Task: estimate the PBEsol+D3(BJ) result for Cu2ZnIn2Se3S2 (Cm, #8) (remark: doubtful: it includes the strain energy of another functional's geometry).
Answer: ΔH_mix relative to Cu2ZnIn2S5 (Cm) and Cu2ZnIn2Se5 (Cm) -0.359 meV/atom